Crystal  Symmetry  Functional  Result
SiTaW  Fmmm, orthorhombic  r²SCAN  energy of formation -0.36 eV/atom
ScFeCo  Imma  r²SCAN  volume 14.2 Å³/atom
MgO₅Zn₄  P2₁, monoclinic  r²SCAN+rVV10  bulk modulus 148 GPa
C₆MgNb₁₂PbSi₄  P6̄, hexagonal  r²SCAN  bulk modulus 185 GPa